Simulation summary

gaseous Ga(OAc)3⁺, doublet, rearranged, cation of: tris(acetato)gallium by ωB97X-D3(BJ) => zero-point energy E$_{ZP}$ 4.208 eV
the product complex of the gas-phase ligand exchange MoF5 + Zn(C2H5)2 → Mo(C2H5)F4 + Zn(C2H5)F, doublet by ωB97X-D3(BJ) => entropy relative to the separated reactants at 298 K and 1 bar -186.3 J/(mol K), length of the additional Mo-H bond between the two reactants 2.34 Å, Mayer bond index of the additional Mo–H bond joining the two reactants 0.13, F–Zn bond length for the shorter additional bond between the two reactants 2.08 Å, MBO(F–Zn) for the shorter additional inter-reactant bond 0.24, r(F-Zn) for the longer additional inter-reactant bond 2.19 Å
wurtzite zinc oxide in P6$_{3}$mc, gold-for-zinc substitution ($\mathrm{Au_{Zn}}$), charge 0, spin 1/2, about Cs symmetry, nucleus: O with 4 Zn at 1.97 to 2.00 Å, 5.31 Å from the atom with the most spin by r²SCAN on HSE06 geometries (remark: rough, as it's sensitive to the k-mesh; in a test radical the isotropic part was over 25% off the all-electron value) => ¹⁷O A$_{iso}$ -5.35 MHz, A$_{dip}$(¹⁷O) (A∥ = A$_{iso}$ + 2A_dip) -1.82 MHz
CHCHCHCHCH(ads) on Ru(0001) by rev-vdW-DF2 => shortest C-Ru distance (adsorbate C, surface Ru) 2.04 Å, shortest H-Ru distance (adsorbate H, surface Ru) 1.89 Å, intra-adsorbate C–H bond length 1.18 Å, max. C-C bond length (adsorbate) 1.44 Å